First-principles data

| formula | symmetry | method | index of refraction at 589 nm along a principal axis tilted 41° from b | n(589 nm) at 36° from the a axis | n (λ = 589 nm, E at 19° to c) |
|---|---|---|---|---|---|
| C4H22Cl3NdO10 | P-1 | r²SCAN+rVV10 shifted to the HSE06 gap | 1.60 | 1.61 | 1.62 |